Calculated properties

rev-vdW-DF2 predicts that the band of the Si-O stretch of OH bonded to Hf and Si (one mode per cell) at the reacting site before the step O-HfBr3* + H → O-HfBr2* + HBr (earlier: HfBr4 binds at O-H and loses Br as HBr) on α-cristobalite SiO2(101) surface with 4.9 single silanol groups per nm² (1.6 nm² supercell) has an average length of the stretching bonds of 1.689 angstrom.
DFT (r2SCAN) gives cleavage through a sheet of Ga on Cu sites in the (100) plane of Cu (Fm-3m) (3.92 Ga per nm² or 1 per 4 primitive cells of the plane, neutral cell, cut between atomic planes 1.79 Å apart) (remark: not checked against measurements) a Griffith work of fracture after relaxation (both fracture surfaces together) of 3.20 J/m^2.
r2SCAN+rVV10 predicts that the etch step *Ge + *OH + HCl(g) → *Ge-Cl + H2O(g) (HCl turning OH into H2O; once the site has reacted with 1 HCl) on pristine rutile GeO2(110) (1.07 nm² supercell) (remark: sensitive to the slab's thickness; charges from the smooth valence density) has a net Bader charge on the O atom involved in the reaction at the transition state of -1.27 e, a net Bader charge on the Cl atom involved in the reaction at the transition state of -0.47 e and a net Bader charge on the H atom involved in the reaction at the transition state of 0.52 e.
HSE06 on r2SCAN geometries gives rutile GeO2 (P42/mnm) with Ta on 4.17% of the Ge sites (1.5×10²¹ cm⁻³) (periodic array of neutral dopants, at the undoped r2SCAN lattice, no spin-orbit coupling) (remark: not checked against measurements) a mean energy of the lowest Ta d resonance in the minority spin channel of the conduction band relative to the VBM of 6.23 eV, an E_min(Ta d, minority spin, CB) − E_VBM of 6.07 eV, a top of the lowest minority-spin Ta d level in the conduction band above the valence band edge of 6.37 eV, an occupancy of the lowest Ta d level in the conduction band, minority spin of 0.0 % and a Ta site-projected fraction of the lowest minority-channel Ta d-like CB state of 46 %.
r2SCAN+rVV10 on rev-vdW-DF2 geometries predicts that an ordered monolayer of the thiol C12H23F3S (R-SH → RS* + ½ H2, R = 12,12,12-trifluorododecyl) on clean tantalum (110) surface (remark: this kind of calculation missed its lab check) has a coverage Γ of lowest E per molecule (tested at 3.26, 3.72 and 4.35) of 3.26 molecules/nm².
DFT (r2SCAN) gives interstitial O in amorphous In-Zn oxide (In:Zn = 1:2) (mean over sites) (remark: a learned potential made the glass; not checked against measurements; it may sooner change its charge at most sites; a lower hop is often missed) a lowest single-hop barrier (charge 0, the O-O bond passes to another pair of O) of 1.04 eV.
transition-state theory with Eckart tunneling on PBE0-D3(BJ)//ωB97X-D3(BJ) predicts that the gas-phase addition reaction between MoO2(acac)2 and NH3 that gives Mo(NH2O)(acac)2(OH) (acac: acetylacetonate) (remark: not checked against measurements; needs a change of spin, so may be far slower; may be far slower at low pressure; a path in another spin may be far faster) has a log10 of the HPL rate coefficient (cm³ molecule⁻¹ s⁻¹) on the triplet PES at 100 °C of -50.7, a log10 of the HPL rate coefficient (cm³ molecule⁻¹ s⁻¹) on the triplet PES at 200 °C of -42.9, a log10 of the HPL rate coefficient (cm³ molecule⁻¹ s⁻¹) on the triplet PES at 300 °C of -37.7 and a log10 of the HPL rate coefficient (cm³ molecule⁻¹ s⁻¹) on the triplet PES at 400 °C of -34.0.
DFT (LDA) predicts that perovskite (BaTiO3)_8 containing 1 Ba-site La and 1 Ti-site Ga (single SQS, relaxed to zero stress) (remark: not checked against measurements) has a total energy minus the combined energy of 0.875 BaTiO3 and 0.125 LaGaO3, each in the perovskite structure of 12.5 meV per formula unit.
LAK with a full core hole on r2SCAN geometries gives a hydroxyl's O at interstitial H (charge +1) in a-InGaZnO (In:Ga:Zn = 1:4:1) (remark: such values missed their lab check; a learned potential made the glass; some sites include a lasting rearrangement of the glass) a site-to-site variation in the centroid shift of the oxygen K-edge absorption spectrum (1σ, 32 sites) of 0.29 eV, an O K-edge NEXAFS centroid shift from the defect-free reference at the same atom, averaged over 7 sites with 2 Ga nearest neighbors of 0.77 eV, a shift of the intensity-weighted mean energy of the oxygen K-edge absorption from the same atom's defect-free value, averaged across the 6 sites where the absorber is bound to 1 Ga and 1 Zn of 0.98 eV, a shift of the intensity-weighted mean energy of the oxygen K-edge absorption from the same atom's defect-free value, averaged across the 6 sites where the absorber is bound to 1 In and 1 Ga of 1.04 eV, a shift of the intensity-weighted mean energy of the oxygen K-edge absorption from the same atom's defect-free value, averaged across the 3 sites where the absorber is bound to 1 In and 2 Ga of 1.02 eV and a per-atom defect-induced shift of the O K-edge centroid, averaged over the 4 O sites coordinated by 1 In, 1 Ga and 1 Zn of 0.99 eV.
r2SCAN+rVV10 predicts that the band of the Ir-C stretch of CH3 bonded to Ir (one mode per cell) at the reacting site after the step SiMe3* → SiMe2* + Me* (earlier: SiMe3(NMe2) dissociates at its bond to NMe2) on pristine Ir(111) (1.0 nm² supercell) (remark: such values missed their lab check in r2SCAN+rVV10; the product may have lower forms) has a harmonic wavenumber of 512 cm-1 and a harmonic vibrational frequency upon H-to-D isotopic substitution of 472 cm-1.
DFT (r2SCAN) gives Hf0.5Zr0.5O2:Mg (Pca2₁, 6.25% cation-site substitution, 3.12% of O sites vacant for charge balance) ((001) film, 0% biaxial strain, Hf15Zr15Mg2O62 SQS cell, homogeneous polarization switching via Pbcm with O crossing the cation planes) (remark: not checked against measurements) an energy barrier to polarisation reversal, ΔE_b of 169.7 meV per formula unit, an energy difference between the reversed and initial states at fixed dopant positions of 18.6 meV per formula unit and a spontaneous polarization P_s (half the switched charge along c) of 70.0 μC/cm2.
r2SCAN+rVV10 gives an N dangling bond (backed by two Si) near the interface of Si3N4 on GaN(1-100) (3.4 Å into the amorphous Si3N4 from interface 2, total charge 0, reaction: N• + H2 → N-H + H) (remark: one path at one site in one model; the released atom ends up bonded, not free; more than one step, with one saddle converged; not checked against measurements) a forward activation energy of 0.10 eV.
PBEsol on HSE06 geometries gives Nb on Hf's site next to interstitial O in monoclinic HfO2 (P21/c) (charge -2, spin 1/2, about C1 symmetry) a summed spin population Σρ(Hf) of 0.06 electrons, a summed spin population Σρ(Nb) of 0.70 electrons and a summed spin population Σρ(O) of 0.23 electrons.
rev-vdW-DF2 with HSE06 band edges predicts that a ruthenium dopant on a germanium site in triclinic ordered GeSe0.25S0.75 (P-1) (ordered alloy, Wyckoff site 2i with 3 S neighbors at an average distance of 2.44 Å, chemical potentials of the pure elements) (remark: not checked against measurements) has a formation energy with the Fermi level at midgap of 1.08 eV and a favoured charge state with the Fermi energy at the middle of the band gap of 0.00 e.
PBE0-D3(BJ) on r2SCAN+rVV10 geometries predicts that the reaction Al-O + NH3 → Al-NH2 + H-O of one molecule with one Al-O bond in amorphous LaAlO3 (at one 1.78 Å bond picked for a low transition state, with the attacked Al bonded to 4 O, and the leaving O to 2 Al and 2 La at angles of 99°, 109° and 136° to the bond) (remark: barely checked against measurements; a learned potential made the glass; other bonds change too; probably about 0.2 eV too low, to judge by coupled cluster on molecules; the search is unsure in glasses with a metal; includes a lasting rearrangement of the glass) has a TS energy (relative to the isolated molecule and bare glass) of 0.38 eV.
DFT (PBEsol) predicts that the band of the bend of GeH bonded to three Si (2 modes per cell) at the reacting site after the step SnH4(g) → SnH3* + H* (at neighbouring atoms of two dimers in one row (bare Ge and bare Ge)) on adsorbate-free Si(001)-(2x1) (2.4 nm² supercell) (remark: not checked against measurements; the product may have lower forms) has a per-cell infrared absorption intensity for light polarized normal to the surface of 0.3 km/mol.
rev-vdW-DF2 predicts that Zr(NEtMe)4 adsorbed on W(110), with half a layer of O in threefold hollows (2×1) (molecular adsorption, coverage 0.59 nm⁻²) (remark: at best metastable, as a reacted form is lower in r2SCAN+rVV10) has a d_min(Zr_ads-O_surf) of 2.31 angstrom.
r2SCAN ΔSCF on r2SCAN+rVV10 geometries gives a C atom (in C2H6ClSi; bonded to 3 H and Si; one of 2 alike) of reacted SiMe2Cl2 (split into C2H6ClSi (on O and Zr) and Cl (on Zr)) on bare m-ZrO2(-111) surface (surface coverage 0.75 nm⁻²) (remark: not checked against measurements; other products may be lower) a core-level C 1s binding-energy shift (relative to C bonded to 3 H and Si in gaseous SiMe2Cl2) of -0.93 eV, an initial-state part of the C 1s shift (relative to C bonded to 3 H and Si in gaseous SiMe2Cl2) of 0.07 eV and a final-state (screening) part of the C 1s shift (relative to C bonded to 3 H and Si in gaseous SiMe2Cl2) of -1.00 eV.
ωB97M-V//ωB97X-D3(BJ) gives the exchange reaction SiH(CH2CH3)2(CH3)(g) + Zn(C2H5)2(g) → SiH(CH2CH3)3(g) + Zn(C2H5)(CH3)(g) (remark: not checked against measurements) an enthalpy of reaction at 298 K of -10.5 kJ mol⁻¹, a free enthalpy of reaction Δ_rG at 100 °C and 1 bar of -8.0 kJ mol⁻¹, a free enthalpy of reaction Δ_rG at 200 °C and 1 bar of -7.1 kJ mol⁻¹, a free enthalpy of reaction Δ_rG at 300 °C and 1 bar of -6.3 kJ mol⁻¹ and a free enthalpy of reaction Δ_rG at 400 °C and 1 bar of -5.4 kJ mol⁻¹.
CCSD(T)//ωB97X-D3(BJ) gives gaseous BH(AsH3) (name: (arsine)hydridoboron) (remark: not checked against measurements; a ground state's spin is unsure; a species has a lower, rearranged form; the neutral has a lower form; this method's vertical and adiabatic electronic energies are in an impossible order, so at least one is poor) an adiabatic electron affinity (rearranged anion) of 3.77 eV.
ωB97M-V/SMD//B3LYP-D4 with no outer waters and a literature proton hydration energy gives the dissociation equilibrium [Sc(C6H5O2)(H2O)6]²⁺ ⇄ H⁺ + [Sc(C6H4O2)(H2O)4]⁺ + 2 H2O in aqueous medium (ligand, in any protonation state: catecholate) (remark: this method missed its lab check; the method's mean absolute error on like measurements is 4.1 log units) an acid dissociation exponent at 25 °C of -4.2 and a standard molar Gibbs energy of reaction at 25 °C of -23.9 kJ mol⁻¹.
DFT (r2SCAN) predicts that an O atom (bonded to 4 In; to 3 In without the defect; 2.86 Å from the defect) at interstitial H (charge -1; as H on metal; nearest metals In at 1.8 Å, In at 2.3 Å, In at 2.4 Å, In at 3.6 Å and In at 3.7 Å) in amorphous In-Zn oxide (In:Zn = 5:1) (remark: not checked against measurements; a learned potential made the glass; usually not the lowest form at this charge; includes a lasting rearrangement of the glass; without the cell's charged background, about 0.2 eV higher per unit of positive charge; with the core hole its sign may differ) has a ΔE_B(O 1s, initial state) with respect to the pristine-film O average of 0.31 eV and an O 1s BE shift (initial state only, same atom, defective minus pristine) of 0.15 eV.
r2SCAN + harmonic transition-state theory gives a Si dangling bond (backed by two Si and one O) near the interface of SiO2 on Si(001) (model 3) (0.7 Å into the Si from interface 2, total charge 0, reaction: Si-H + H′2 → Si-H′ + HH′) (remark: one path at one site in one model; only H's modes are counted; no tunnelling; the same calculation in HSE06 missed its lab check) a hydrogen-to-deuterium isotope effect on the forward reaction rate at 125 °C of 3.0 and a hydrogen-to-deuterium isotope effect on the forward reaction rate at 400 °C of 2.4.
LC-ωPBE-D3(BJ)/SMD//B3LYP-D4 predicts that the aqueous cleavage of the Al-As bond of AlCl2(H2O)-AsH2 (a cluster model of AlAs) by OH⁻ (3 further explicit waters, etchant at 1 mol/L, hydrolysis) (remark: this method missed its lab check; includes the metal's uptake of water; the metal may hold too few waters) has a free energy of the pre-reaction complex with respect to the isolated reactants at 25 °C of -74.1 kJ mol⁻¹, a ΔG_TS1 vs. separate reactants (Al-As breaking, 25 °C) of -29.8 kJ mol⁻¹, a relative Gibbs energy of the intermediate with respect to the separated reactants, with the bond broken and no new group other than water on the metal, at 25 °C of -55.4 kJ mol⁻¹ and a relative free energy of the product complex (PC) at 25 °C, with the sum of the isolated reactants set to zero of -141.9 kJ mol⁻¹.
rev-vdW-DF2 gives an ordered monolayer of the sulfonic acid C6H6O3S (R-SO3H → RSO3* + H*, R = phenyl, H* on a surface anion) on clean rutile TiO2(110) (grafting density 5.23 molecules/nm², 2 per simulation cell) (remark: sensitive to the slab's thickness; not every molecule is bonded to the surface; protons moved, so the layer isn't quite the equation's product) a number of adsorbate–surface bonds averaged over the molecules of 1 per molecule and an average O–Ti bond length (molecule–surface) of 2.11 angstrom.
r2SCAN ΔSCF on r2SCAN+rVV10 geometries gives an F atom (no bond to the surface; accepting 2 H bonds from N) of reacted ClF3 (split into ClF2 (with no bond to the surface) and F (on H)) on AlN(0001) with 75% NH2 and 25% NH3 on the top-layer Al sites (surface coverage 1.00 nm⁻²) (remark: not checked against measurements; the slab has an unscreened polarization field; other products may be lower) a F 1s CLS relative to gas-phase ClF3 (F bonded to Cl, averaged over 3 atoms) of -6.35 eV, a F 1s CLS, initial-state component, relative to F bonded to Cl in ClF3(g), 3-atom mean of -4.74 eV and a final-state (screening) contribution to the F 1s binding-energy shift relative to F bonded to Cl in gaseous ClF3, averaged over 3 such atoms of -1.61 eV.
DFT (r2SCAN) predicts that Ti substituting for Al at the coincidence interface of Al3Sc(111) with Ta-terminated WC-type TaN(0001) (most stable site, one solute atom per 0.87 nm², matched at 1:4 surface cells, rotated by 0°, TaN strained by -1.6% and -1.6%) (remark: an idealized interface, with no sites tried inside the TaN) has a distance between the titanium solute and its closest aluminum neighbor of 2.82 angstrom, a distance between the titanium solute and its closest tantalum neighbor of 2.84 angstrom, a distance between the titanium solute and its closest scandium neighbor of 2.94 angstrom, a distance between the titanium solute and its closest nitrogen neighbor of 3.77 angstrom, a Hirshfeld spin moment of the Ti solute of 0.00 μB and a Voronoi volume of the Ti solute of 17.3 Å^3.
r2SCAN with half a core hole gives an O atom (neighbours Ga at 1.94 Å (which has 5 O), Zn at 1.99 Å (4 O), In at 2.15 Å (6 O)) in a-InGaZnO (In:Ga:Zn = 2:3:1) (melt-quench model no. 5, without defects, 1 eV smearing, energy calibration from the experimental ZnO peak position) (remark: such values missed their lab check; a learned potential made the glass) an O K-edge absorption threshold (taken at a cross-section of 0.25 Mb) of 531.27 eV, an absorption-weighted mean photon energy ⟨E⟩ at the O K edge from 528 to 548 eV of 538.87 eV, a 1st peak energy in O K-XANES (of 5 peaks) of 534.1 eV, a position of the 2nd of 5 oxygen K-edge absorption peaks of 538.2 eV, an E_peak (O K-edge absorption, peak 3 of 5) of 540.1 eV and an O K-edge NEXAFS peak position (4th of 5) of 541.8 eV.
harmonic transition-state theory on optB88-vdW//rev-vdW-DF2 predicts that the reaction SiH3Cl* → SiH2Cl* + H* on Si-terminated IrSi(011) (axes b < a < c) precovered with 19.1 Ir per nm² (1.57 nm² surface supercell) (remark: the same calculation in rev-vdW-DF2 missed its lab check on clean surfaces' barriers; it may split as it lands; the saddle is mainly another motion than the bond's breaking) has a log10 of the rate constant of the forward reaction in s⁻¹ at 200 °C of 10.7, a log10 of the rate constant of the forward reaction in s⁻¹ at 300 °C of 10.9 and a log10 of the rate constant of the forward reaction in s⁻¹ at 400 °C of 11.1.
DFT (r2SCAN) predicts that a hydrogen interstitial neighboring an oxygen dopant on a sulfur site in 2H-moly disulfide (P63/mmc) (2H polytype, at the measured lattice, charge 0, Cs symmetry, local vibrational mode: the highest of 4, mainly a stretch of O-H) has a H→D isotope shift of the defect's harmonic vibrational frequency of -963.9 cm-1, a ν(H)/ν(D) (harmonic, H → D at the defect) of 1.373 and a change in harmonic vibrational frequency upon ¹⁸O labeling of the ¹⁶O atom of the defect of -11.6 cm-1.
hybrid DFT (HSE06) gives the oxygen vacancy neighboring a fluorine dopant on an oxygen site in wurtzite beryllium monoxide (P63mc) (energetically preferred configuration in each charge state) (remark: not checked against measurements) a change in defect formation energy at -1.5% volumetric strain under hydrostatic deformation, charge state -1, Fermi level at the VBM of 90 meV, a change in defect formation energy at +1.5% volumetric strain under hydrostatic deformation, charge state -1, Fermi level at the VBM of -98 meV, a change in defect formation energy at -2% biaxial strain in the (001) plane for charge state -1, with the Fermi level at the VBM of -278 meV, a change in defect formation energy at +2% biaxial strain in the (001) plane for charge state -1, with the Fermi level at the VBM of 26 meV, a change in defect formation energy at -1% strain under uniaxial stress along [100] for charge state -1, most favorable orientation, Fermi level at the VBM of -41 meV and a change in defect formation energy at +1% strain under uniaxial stress along [100] for charge state -1, most favorable orientation, Fermi level at the VBM of 11 meV.
PBE0-D3(BJ)/SMD//B3LYP-D4 with no outer waters predicts that the ligand exchange reaction [Mn(H2O)6]³⁺ + C2H4NO2⁻ → [Mn(C2H5NO2)(OH)(H2O)4]²⁺ + H2O in water (ligand, in any protonation state: glycinate) (remark: the same calculation in ωB97M-V/SMD missed its lab check; the method's mean absolute error on like measurements is 10.0 log units) has a log10 of the stability constant at 25 °C of 31.2.